Computed values

- complex of Zr(CH3)Cl3 with Ga(CH3)2Cl formed when ZrCl4 and Ga(CH3)3 exchange ligands in the gas phase, spin multiplicity 1: ωB97X-D3(BJ) length of the Zr–Cl bond that is cleaved in the reaction 2.58 Å, Zr-Cl Mayer bond order (bond broken by the reaction) 0.58, length of the Ga–C bond that is cleaved in the reaction 4.38 Å, Ga-C Mayer bond order (bond broken by the reaction) 0.00, zirconium–carbon distance for the bond that the reaction forms 2.17 Å, Mayer bond order of the new Zr–C bond made by the reaction 1.16
- vapor-phase conversion of Zr(C2H5)Cl3 and Zn(C2H5)2 into Zr(C2H5)2Cl2 and Zn(C2H5)Cl by exchange of ligands: ωB97X-D3(BJ) distance between the Zr and Cl atoms of the reacting bond in the first reactant 2.33 Å, MBO of the reacting Zr–Cl bond in reactant 1 1.08, Hirshfeld charge of Zr in the first reactant 0.61 e, reacting Zn-C bond distance in reactant 2 1.96 Å, Mayer bond order (MBO) of the reactive Zn–C bond in the second reactant 0.97, q(Zn) (Hirshfeld, second reactant) 0.48 e
- reactant adduct in the vapor-phase protolysis step Zr(OH)3Cl + H2O → Zr(OH)4 + HCl, spin multiplicity 1: ωB97X-D3(BJ) length of the Zr–Cl bond that is cleaved in the reaction 2.42 Å, Zr-Cl Mayer bond order (bond broken by the reaction) 0.86, length of the H–O bond that is cleaved in the reaction 0.97 Å, H-O Mayer bond order (bond broken by the reaction) 0.95, zirconium–oxygen distance for the bond that the reaction forms 2.43 Å, Mayer bond order of the new Zr–O bond made by the reaction 0.30